Calculated properties

| Crystal | Case | Functional | Remark | Result |
|---|---|---|---|---|
| Si2Cl6 on α-quartz SiO2(0001) with 9.7 geminal silanols per nm² | molecular adsorption, coverage 0.70 nm⁻² | HSE06-D3//r2SCAN+rVV10 | the same calculation in r2SCAN+rVV10 missed its lab check | adsorption energy (negative if bound) -0.58 eV |
| TiBr4(ads) on Si0.5Ge0.5(100)-(2×1)-H, with two H per dimer, one on each atom | molecular adsorption, coverage 0.82 nm⁻² | r2SCAN+rVV10 | not checked against measurements; one random arrangement of the alloy | adsorption energy (negative if bound) -0.42 eV |
| TiCl4 adsorbed on the Al-terminated (110) surface of γ-TiAl | - | r2SCAN+rVV10//rev-vdW-DF2 | the same calculation in rev-vdW-DF2 missed its lab check; the slab's lower magnetic state isn't used | adsorption energy (negative if bound) -2.63 eV; formation energy (against Ti(s), HCl(g) and H2(g)) -7.67 eV |
| SiH3OH on Mo(321) | - | r2SCAN+rVV10//rev-vdW-DF2 | the same calculation in rev-vdW-DF2 missed its lab check; some starts fell apart, so it may be short-lived | adsorption energy (negative if bound) -2.74 eV; formation energy (against H2O(g), SiH4(g) and H2(g)) -3.41 eV |
| atomic N adsorbed on W(110), with half a layer of O in threefold hollows (2×1) | coverage of 0.88 nm⁻² | r2SCAN+rVV10 | not checked against measurements; a bond of the surface opens | adsorption energy (negative if bound) -6.21 eV; adsorption energy (against half a free N2 molecule) -1.42 eV |
| BuPO3H2 adsorbed on Si(100)-(2×1), with one Cl on each dimer atom | molecular adsorption, coverage 0.42 nm⁻² | rev-vdW-DF2//r2SCAN+rVV10 | not checked against measurements; at best metastable, as a reacted form is lower in r2SCAN+rVV10; a bond of the surface opens | adsorption energy (negative if bound) -0.74 eV |
| SiMe4 adsorbed on bare monoclinic HfO2(-111) | coverage 0.76 per nm², intact | rev-vdW-DF2//r2SCAN+rVV10 | not checked against measurements | adsorption energy (negative if bound) -0.51 eV |
| HfCp2Me2 adsorbed on amorphous Al2O3 with 7.2 OH per nm² | molecular adsorption, coverage 0.90 nm⁻² | RPBE-D3//r2SCAN+rVV10 | not checked against measurements; one small patch, and a learned potential made the glass; the surface is metastable, as it has a lower form | adsorption energy (negative if bound) -1.00 eV |
| SiMe3(NHSiMe3) adsorbed on hydroxylated anatase TiO2(001), with 4.7 terminal OH per nm² | molecular adsorption, coverage 0.78 nm⁻² | rev-vdW-DF2//r2SCAN+rVV10 | not checked against measurements; the real surface's reconstruction is left out | adsorption energy (negative if bound) -0.91 eV |
| OH adsorbed on bare monoclinic ZrO2(-111) | coverage 0.75 per nm², intact | rev-vdW-DF2//r2SCAN+rVV10 | not checked against measurements | adsorption energy (negative if bound) -1.87 eV |
| Ni(tmeda)Cl2 adsorbed on Ni/Si-terminated NiSi(111) precovered with 2.6 Si per nm² | 1.54 nm² cell, tmeda: tetramethylethylenediamine | rev-vdW-DF2 | this method missed its lab check on clean surfaces; an adsorbed state may be short-lived | adsorption energy (negative if bound) -1.90 eV |
| trimethyl(pyrrolidino)silane adsorbed on bare Co(0001) | coverage 0.68 per nm², intact | vdW-DF2 | the same calculation in r2SCAN+rVV10 missed its lab check; at best metastable, as a reacted form is lower in r2SCAN+rVV10 | adsorption energy (negative if bound) -0.67 eV |
| NH3 adsorbed on Rh(111) precovered with 2.0 CH2CHCH2 per nm² | 1.01 nm² cell | r2SCAN+rVV10//rev-vdW-DF2 | the same calculation in rev-vdW-DF2 missed its lab check on clean surfaces; the slab's lower magnetic state isn't used | adsorption energy (negative if bound) -1.02 eV; change in adsorption energy from the clean surface (positive if weaker) 0.24 eV |
| CH2CHCCH on Ru(10-15) | - | RPBE//rev-vdW-DF2 | the same calculation in rev-vdW-DF2 missed its lab check | adsorption energy (negative if bound) -2.79 eV; formation energy (against CH4(g) and H2(g)) 4.33 eV |
| Si2Cl6 surface species on a TaSi2(10-12) slab with silicon termination | - | rev-vdW-DF2 | this method missed its lab check | adsorption energy (negative if bound) -0.52 eV; formation energy (against HCl(g), SiH4(g) and H2(g)) -5.27 eV |
| atomically adsorbed chlorine on bare α-MoO3(010) | coverage of 0.77 nm⁻² | HSE06-D3//r2SCAN+rVV10 | not checked against measurements | adsorption energy (negative if bound) -0.14 eV; adsorption energy (against half a free Cl2 molecule) 1.17 eV |
| SiHMe3 adsorbed on β-Si3N4(0001) with 6.0 NH2 and 6.0 NH per nm² | molecular adsorption, coverage 0.67 nm⁻² | ωB97M-V//r2SCAN+rVV10 | not checked against measurements | adsorption energy (negative if bound) -0.44 eV |
| AlCl3 adsorbed on bare wurtzite ZnO(10-10) | coverage 0.75 per nm², intact | RPA+rSE@PBEsol//r2SCAN+rVV10 | not checked against measurements; counts from the monomer, though the vapour can be largely dimers | adsorption energy (negative if bound) -3.58 eV |
| CH4 adsorption on hydroxylated hexagonal La2O3(0001), OH coverage 10.0 nm⁻² | molecular adsorption, coverage 0.83 nm⁻² | RPBE-D3//r2SCAN+rVV10 | not checked against measurements; one of several forms of this termination; the surface is metastable, as it has a lower form | adsorption energy (negative if bound) -0.25 eV |
| pyrrole adsorbed on TiN(111), with a full layer of O in the places of the next N, and H on one O in three | molecular adsorption, coverage 1.08 nm⁻² | rev-vdW-DF2 | not checked against measurements; an idealized termination | adsorption energy (negative if bound) -0.61 eV |
| TiCl4 adsorbed on diamond(111), with one H on each top C atom | coverage 1.14 per nm², intact | HSE06-D3//r2SCAN+rVV10 | not checked against measurements; the gap nearly closes, so it's sensitive to the cell and method | adsorption energy (negative if bound) -0.47 eV |
| hexafluorobutadiene adsorbed on Ir(111), with a quarter layer of O in fcc hollows (2×2) | coverage 0.98 per nm², intact | rev-vdW-DF2 | not checked against measurements; at best metastable, as a reacted form is lower in r2SCAN+rVV10; a bond of the surface opens | adsorption energy (negative if bound) -2.36 eV |
| H2S adsorbed on bare Nb(110) | coverage 0.81 per nm², intact | rev-vdW-DF2 | the same calculation in r2SCAN+rVV10 missed its lab check; at best metastable, as a reacted form is lower in r2SCAN+rVV10 | adsorption energy (negative if bound) -1.12 eV |
| NO/CoSi2(110) with mixed Co/Si termination | - | optB88-vdW//rev-vdW-DF2 | the same calculation in rev-vdW-DF2 missed its lab check | adsorption energy (negative if bound) -2.15 eV; formation energy (against NH3(g), H2O(g) and H2(g)) 1.95 eV |